DFT results

| compound | space group | case | theory | remark | surface energy γ [J/m2] |
|---|---|---|---|---|---|
| Pt2GaSi | #11 | (001) surface plane, 6.2 Å thick film | r2SCAN meta-GGA | - | 1.34 |
| RbLiBr2 | P4/nmm | (001) surface, 9.6 Å film | DFT (PBEsol) | - | 0.10 |
| LaAuS2 | C2/m | (010) surface, 6.9 Å film | HSE06 hybrid DFT | doubtful: it includes the strain energy of another functional's geometry | 0.52 |
| CrIr2 | #63 | (001) surface plane, 8.5 Å thick film | HSE06 hybrid DFT | doubtful: it includes the strain energy of another functional's geometry | 2.90 |
| SrPdP | #194 | (11-20) surface plane, 6.1 Å thick film | TM | doubtful: it includes the strain energy of another functional's geometry | 1.23 |
| TaTi2O6 | #136 | (001) surface plane, 4.5 Å thick film | r2SCAN+D3(BJ)-ATM | - | 1.85 |
| Mn3ReO6 | #14 | (010) surface plane, 5.2 Å thick film | r2SCAN+rVV10 | not the ground state; doubtful: it includes the strain energy of another functional's geometry | 1.03 |
| MgZn2O3 | Pmn21 | (100) surface, 9.7 Å film | rigid-ion Morse (force field) | - | 1.28 |
| Rh3Al4 | #166 | (0001) surface plane, 20.2 Å thick film | WC | doubtful: it includes the strain energy of another functional's geometry | 1.62 |
| CsAuF6 | #148 | (11-20) surface plane, 11.9 Å thick film | r2SCAN+SOC | doubtful: it includes the strain energy of another functional's geometry | 0.10 |
| V5MnRu6 | #65 | (010) surface plane, 12.6 Å thick film | PET-OMat-S (machine-learned potential) | not the ground state | 2.40 |
| rocksalt ScAs | #225 | (001) surface plane, 10.8 Å thick film | r2SCAN+SOC | doubtful: it includes the strain energy of another functional's geometry | 0.74 |